{"formula": "orthorhombic Al₆ScY₂Zn₆", "sg": "Fmmm", "xc": "PBEsol", "formation enthalpy [eV/atom]": -0.38}
{"formula": "Ca3Al3Si2TaO14", "sg": "P321", "xc": "MACE-MPA-0 (machine-learned potential)", "V/N [Å³/atom]": 12.3}
{"formula": "hexagonal CdGaGd", "sg": "P6₃/mmc", "xc": "PBEsol", "DOS near E_F (about ±0.2 eV) [states/eV per atom]": 0.541, "spin polarisation in the vicinity of the Fermi level [%]": -22.78, "maximum spin magnetic moment on a single atom [μ_B]": 6.905}
{"formula": "orthorhombic NiRu₄", "sg": "Immm", "xc": "PET-OMat-S (machine-learned potential)", "formation enthalpy [eV/atom]": 0.12}
{"formula": "alpha-CsPbI3", "sg": "Pm-3m", "xc": "GLLB-SC", "directionally averaged hole effective mass (harmonic mean) [m_0]": 0.168}
{"formula": "Al6BAs7", "sg": "R3m", "xc": "MACE-MPA-0 (machine-learned potential)", "min. optical phonon freq. at Γ (imag. as negative) [cm⁻¹]": 37.97}
{"formula": "tetragonal F₄Gd₃S₂", "sg": "I4/mmm", "case": "+1.5% strain applied along the [001] axis", "xc": "HSEsol", "DOS near E_F (about ±0.2 eV) [states/eV per atom]": 0.146, "spin polarisation in the vicinity of the Fermi level [%]": 50.49, "maximum spin magnetic moment on a single atom [μ_B]": 7.026, "strain energy [meV atom⁻¹]": 1.475, "stress along the uniaxial loading direction (positive for tension) [GPa]": 1.802}
{"formula": "monoclinic MgMn₂O₅Sn₂", "sg": "Cm", "xc": "HSE06", "remark": "not the ground state; doubtful", "directionally averaged hole effective mass (harmonic mean) [m_0]": 2.052}